Calculated properties

atomic Cl adsorbed on hydroxylated α-Al2O3(0001), with 5.1 terminal OH and 5.1 bridging OH per nm², coverage 0.73 per nm²; r2SCAN+rVV10; deformation energy of the surface 0.17 eV; interaction energy of the deformed adsorbate and surface -1.19 eV; nonlocal dispersion term of the adsorption energy -0.15 eV; zero-point energy change on adsorption 0.02 eV; highest harmonic wavenumber of the adsorbate 156 cm-1
β-Si$_{3}$N$_{4}$(0001) surface with 6.0 NH$_{2}$/nm² and 6.0 NH/nm², reaction N-MoCl4* + N2H4 → N-MoCl3(NHNH2)* + HCl (co-reactant's ligand exchange; following N-H* + MoCl5 → N-MoCl4* + HCl; the grafted Mo is bonded to one N of the surface; one surface proton has also moved), 1.50 nm² cell; transition-state theory on RPBE//r2SCAN+rVV10 (remark: r2SCAN+rVV10 missed its lab check on barriers; a lower path may exist; the products lie above the transition state; the saddle may be that of another motion); log10 of the rate of crossing the barrier in s⁻¹ (from the gas at 1 Torr, per free site, 100 °C) -6.2; log10 of the rate of crossing the barrier in s⁻¹ (from the gas at 1 Torr, per free site, 200 °C) -4.5; log10 of the rate of crossing the barrier in s⁻¹ (from the gas at 1 Torr, per free site, 300 °C) -3.4; log10 of the rate of crossing the barrier in s⁻¹ (from the gas at 1 Torr, per free site, 400 °C) -2.5; log10 of the rate constant of crossing the barrier in s⁻¹ (from the adsorbed state, 100 °C) 1.5; log10 of the rate constant of crossing the barrier in s⁻¹ (from the adsorbed state, 200 °C) 4.0
HfF$_{4}$ (bulk) (C2/c), etch reaction HfF4(s) + 2 HCOOH(g) → HfF2(HCOO)2(g) + 2 HF(g); RPBE//r2SCAN+rVV10 (remark: only r2SCAN+rVV10 has a lab check's verdict); overall reaction energy per atom removed 1.27 eV
bare Co(0001) surface, MoO2Cl2 adsorbed on a full inhibitor layer of acetic acid (bound by AcOH → C2H3O2* + ½ H2; 6.8 per nm²), less one molecule per cell,, 1.47 nm² cell; transition-state theory on r2SCAN+rVV10 (remark: not checked against measurements; the inhibitors move aside, over an unknown barrier; with estimated vibrations); Arrhenius activation energy of molecular desorption (400 °C) 1.55 eV; log10 of the prefactor of molecular desorption in s⁻¹ (400 °C) 17.2; log10 of the rate constant of molecular desorption in s⁻¹ (250 °C) 2.2; log10 of the rate constant of molecular desorption in s⁻¹ (400 °C) 5.6; log10 of the rate constant of molecular desorption in s⁻¹ (550 °C) 7.7
SiBr$_{3}$N(CH$_{3}$)$_{2}$ on Si-terminated TiSi(210) (b < c < a setting); detailed balance with unit sticking on rev-vdW-DF2 (remark: this method missed its lab check on binding energies); log10 of the desorption rate constant in s⁻¹ (200 °C) 7.5; log10 of the desorption rate constant in s⁻¹ (300 °C) 9.3; log10 of the desorption rate constant in s⁻¹ (400 °C) 10.5
4H-SiC (P63mc), Co on Si's site, in its lowest form at each charge; DD-r2SCAN (remark: not checked against measurements); relaxation volume (charge 0) 1.6 Å³; slope of the formation energy with tensile biaxial strain in the (001) plane (charge 0) 32 meV/%; slope of the formation energy with tensile strain under uniaxial stress along [100] (charge 0) 13 meV/%
aqueous half-reaction [RuO4(OH)]⁻ + H⁺ + e⁻ ⇌ [RuO4]⁻ + H2O; LC-ωPBE-D3(BJ)/SMD//B3LYP-D4 with no outer waters (remark: the same calculation in ωB97M-V/SMD missed its lab check; the method's mean absolute error on like measurements is 0.44 V); standard reduction potential vs SHE 2.88 V
gas-phase fragmentation of MnS⁺ to S⁺ and neutral Mn; ωB97M-V//ωB97X-D3(BJ) (remark: not checked against measurements; spin-contaminated); dissociation energy at 0 K 5.17 eV